As measured, Ti (phase not stated) has a bulk modulus of 109 GPa (120 K). According to r²SCAN, cubic Ti (Fm-3m, cubic) has a B0 of 114 GPa.